DFT results

Q: What does r²SCAN+rVV10 give for Fd-3m ZrW2(110) on P-4m2 CdZnTe2(100) [zincblende (110)]?
A: The minimum distance across the interface d_min is 2.59 Å and the interface dipole barrier is -0.944 eV.

Task: estimate the r²SCAN+rVV10 result for Im-3m Ta(110) on P63mc InN(10-10) (remark: this method failed a lab check: work of separation).
Answer: work of separation (WoS) 3.92 J/m^2

Task: estimate the r²SCAN+rVV10 with HSE06 band edges result for PtS₂(0001) [P-3m1] on Al₄CO₄(110) [Cmc2₁].
Answer: valence band offset (PtS₂ relative to Al₄CO₄) 1.08 eV and conduction band offset (PtS₂ relative to Al₄CO₄) -2.93 eV

Q: What does r²SCAN+rVV10 give for Fm-3m Rb2S(110) on Pm-3m SrTiO3(110)?
A: The work of separation (WoS) is 0.784 J/m^2, the minimum distance across the interface d_min is 2.75 Å and the interface dipole barrier is -2.17 eV.

Q: What does r²SCAN+rVV10 with HSE06 band edges give for Ccce AuSn4(001) on Fm-3m K2PdCl6(111) (remark: this method failed a lab check: a barrier's change between two metals on one substrate)?
A: The n-type Schottky barrier height is 0.470 eV and the p-type Schottky barrier height is 1.67 eV.

Task: estimate the r2SCAN result for a Hf₃Ca gate electrode on a-SiO₂ (remark: a learned potential made the glass).
Answer: effective metal work function 3.02 eV, Φm,vac (separated metal slab) 2.66 eV and unrelaxed work of adhesion 2.81 J/m^2

Task: estimate the r²SCAN+rVV10 result for Ni₃Ge(111) [Pm-3m] with a Hf(0001) [P6₃/mmc] overlayer.
Answer: work of separation (WoS) 4.58 J/m^2, minimum distance across the interface d_min 2.49 Å and contact potential difference (CPD) -0.539 eV

Q: What does r²SCAN+rVV10 give for Cmcm Pd3Te2(010) on P4/nmm SrTiN2(001)?
A: The minimum distance across the interface d_min is 2.20 Å and the interface dipole barrier is 2.50 eV.